Calculated properties

LaPt₂Zn₃ in P6/mmm was studied in PET-OMat-S (machine-learned potential), where its formation enthalpy equals -0.72 eV per atom. Within DFT-HSE06, CuAlSTe in Ama2 is found to have a formation enthalpy of -0.63 eV per atom. Within DFT-HSE06, In₄AlAsSb₄ in R3m is found to have a formation enthalpy of -0.23 eV per atom. Within DFT (LDA), MgPb₂I₆ in C2/m (remark: doubtful: it includes the strain energy of another functional's geometry) is found to have a formation enthalpy of -1.09 eV per atom. Within RPA@r²SCAN, V₄AuAlC₂ in P6̄m2 is found to have a formation enthalpy of -0.47 eV per atom. CsMnFeO₆ in P3̄1m was studied in DFT-r2SCAN (remark: not the ground state), where its formation enthalpy equals -1.33 eV per atom. Within DFT (LDA), Au₂InSn in Cm (remark: doubtful: it includes the strain energy of another functional's geometry) is found to have a formation enthalpy of 0.01 eV per atom. Al2TaC2 in C2/c was studied in DFT-PBEsol, where its formation enthalpy equals 0.03 eV per atom. Nb₃SnGe₅ in C2 was studied in SOGGA11 (remark: doubtful: it includes the strain energy of another functional's geometry), where its formation enthalpy equals -0.38 eV per atom. MgSc₃O in Pm3̄m was studied in SevenNet-0 (machine-learned potential), where its formation enthalpy equals -1.38 eV per atom. Within DFT-PBEsol, Y4BiSbS4 in P4/mmm is found to have a formation enthalpy of -1.36 eV per atom. MgNi₅Sn in P4/mmm was studied in DFT-PBEsol, where its formation enthalpy equals -0.03 eV per atom. LaCu₂Ga in R3̄m was studied in AM05, where its formation enthalpy equals -0.32 eV per atom. Within DFT-r2SCAN, Y₄CoRhPd in P2/m is found to have a formation enthalpy of -0.51 eV per atom. Zn₂Si₂P₃Sb in C2 was studied in DFT-PBEsol, where its formation enthalpy equals -0.18 eV per atom. Within DFT-r2SCAN, Bi₂OS₂ in P2₁/c is found to have a formation enthalpy of -0.69 eV per atom.